the study of a defect (r2SCAN+rVV10, against HSE06's band edges) gives As on Te's site in Cd2TeSe (space group P-4m2) a defect formation energy E_f (E_F at midgap, most favorable chemical potentials) of 0.66 eV.
the study of a defect (r2SCAN, against HSE06's band edges) predicts that interstitial H in Ag6SiO4(SO4) (space group I41/amd) has a defect formation energy E_f (E_F at midgap, most favorable chemical potentials) of 1.11 eV.
the study of a defect (r2SCAN, against HSE06's band edges, with one trapped carrier's self-interaction removed) gives a P dopant on a Mo site (P(Mo)) in Cu4Mo5O17 (space group P-1, #2) a defect formation energy E_f (E_F at midgap, most favorable chemical potentials) of 1.29 eV.
the study of a defect (r2SCAN, against HSE06's band edges) predicts that an interstitial O atom (O(i)) in AgAsCu2S4 (space group I-42m, #121) has a defect formation energy E_f (E_F at midgap, most favorable chemical potentials) of 1.63 eV and a formation energy of the interstitial with the Fermi level at midgap, referenced to the pure element of -0.14 eV.
the study of a defect (r2SCAN, against HSE06's band edges) gives Sb on Hf's site in HfZrO4 (space group P-4m2) a defect formation energy E_f (E_F at midgap, most favorable chemical potentials) of 0.53 eV.
the study of a defect (r2SCAN, against HSE06's band edges) predicts that an interstitial Ag atom (Ag(i)) in O24Ti7Zr5 (space group Pc, #7) has a defect formation energy E_f (E_F at midgap, most favorable chemical potentials) of 3.80 eV and a formation energy of the interstitial with the Fermi level at midgap, referenced to the pure element of 3.80 eV.
the study of a defect (r2SCAN, against HSE06's band edges) predicts that an interstitial O atom (O(i)) in CdMgP4Si2 (space group I-4, #82) has a defect formation energy E_f (E_F at midgap, most favorable chemical potentials) of 2.30 eV and a formation energy of the interstitial with the Fermi level at midgap, referenced to the pure element of -2.19 eV.
the study of a defect (r2SCAN, against HSE06's band edges) predicts that an interstitial Zn atom (Zn(i)) in AlLuO3 perovskite has a defect formation energy E_f (E_F at midgap, most favorable chemical potentials) of 6.99 eV and a formation energy of the interstitial with the Fermi level at midgap, referenced to the pure element of 6.99 eV.
the study of a defect (r2SCAN+rVV10, against HSE06's band edges) gives an interstitial O atom (O(i)) in PdSe3Si (space group C2/m, #12) a defect formation energy E_f (E_F at midgap, most favorable chemical potentials) of 2.76 eV and a formation energy of the interstitial with the Fermi level at midgap, referenced to the pure element of -1.27 eV.
the study of a defect (r2SCAN+rVV10, against HSE06's band edges) gives an interstitial Zn atom (Zn(i)) in rock-salt PbSe (space group Fm-3m, #225) a defect formation energy E_f (E_F at midgap, most favorable chemical potentials) of 0.92 eV and a formation energy of the interstitial with the Fermi level at midgap, referenced to the pure element of 0.60 eV.
the study of a defect (r2SCAN+rVV10, against HSE06's band edges) gives a Na dopant on a Ge site (Na(Ge)) in As2GeSe4 (space group R-3m, #166) a defect formation energy E_f (E_F at midgap, most favorable chemical potentials) of -0.35 eV and a ΔH_f of the defect at E_F = E_VBM + E_g/2 on its energetically preferred site, in its most favorable growth limit of -0.35 eV.
the study of a defect (r2SCAN+rVV10, against HSE06's band edges) predicts that a Ni dopant on an In site (Ni(In)) in Ba4In2Se5Te2 (space group P4/mbm, #127) has a defect formation energy E_f (E_F at midgap, most favorable chemical potentials) of 0.65 eV.